Computed values

An As atom occupying an O lattice site (As_O) in rutile (titanium dioxide) was studied in r2SCAN with HSE06 band edges (remark: further charges may be stable), where its emission FWHM at 300 K for hole capture in charge state -1 equals 0.56 eV. Within HSE06 hybrid DFT, a W atom occupying a Hf lattice site (W_Hf) in HZO (HfZrO4) [Pc, #7] (an ordered alloy) (remark: some electrons of W_Hf(-4) may be the host's own) is found to have a net spin magnetic moment ms at defect charge -4 of 0 Bohr magnetons. A Si atom occupying a Ge lattice site neighboring a Ga atom occupying a Ge lattice site (Si_Ge–Ga_Ge) in rutile germanium dioxide was studied in HSE06 hybrid DFT, where its net spin magnetic moment ms at defect charge +1 equals 2 Bohr magnetons, its net spin magnetic moment ms at defect charge 0 equals 1 Bohr magnetons and its net spin magnetic moment ms at defect charge -1 equals 0 Bohr magnetons. Within r2SCAN meta-GGA, the (021) surface plane of Sr2VN3 [C2/c, #15] (top layer Sr, then N, Sr (out of SrN), N (out of SrN), V, N and SrN, from the bulk band edges) is found to have an ionization potential (IP) of 2.66 eV. Within HSE06 hybrid DFT, a F-on-O antisite (F_O) in BiB2O4F [P32, #145] (site 3a at 0.15 0.59 0.31) (remark: further charges may be stable) is found to have a (-/+) defect level above the top of the valence band of 4.22 eV and a (-/+) defect level below the bottom of the conduction band of 1.73 eV. Within HSE06 hybrid DFT, C2H12ClNNa2O8P2 [P21/m, #11] is found to have a calculated Eg (monolayer) of 5.82 eV. Within r2SCAN meta-GGA, the (110) surface plane of Ba2RhO4 [I4/mmm, #139] (top layer half a layer of O, then Ba2RhO2) is found to have a surface energy σ of 0.83 J m⁻². The (101) surface plane of Ca122 (CaFe2As2) [I4/mmm, #139] (top layer As, then Fe) was studied in r2SCAN meta-GGA, where its sphere-integrated magnetisation of the outermost iron atoms equals 2.89 Bohr magnetons. Within HSE06 hybrid DFT, Cu at an interstitial site neighboring a N atom occupying an O lattice site (Cu_i–N_O) in baddeleyite-type hafnium oxide (remark: the host may rearrange around N_O–Cu_i(-2); shallow levels aren't counted) is found to have a most negative thermodynamically stable charge state of -2 e. Within r2SCAN meta-GGA, the (111) surface of MgCu2-type SrAl2 [Fd-3m] (ending in Sr over 3 Al) is found to have a work function of 1.78 eV. Interstitial Y in YB3O6 [Ibam] was studied in HSE06 hybrid DFT, where its (+/3+) defect level above the top of the valence band equals 3.81 eV, its (+/3+) defect level below the bottom of the conduction band equals 3.12 eV, its (0/+) defect level above the top of the valence band equals 5.11 eV, its (0/+) defect level below the bottom of the conduction band equals 1.82 eV, its (3-/2-) defect level above the top of the valence band equals 5.97 eV and its (3-/2-) defect level below the bottom of the conduction band equals 0.96 eV. Within HSE06 hybrid DFT, the (10-11) surface of Sr3Mg2Cu2Sb4 [P-3m1] (ending in Cu over Sb, Sr, Mg and Sb, from the bulk band edges) is found to have an ionization potential (IP) of 3.56 eV.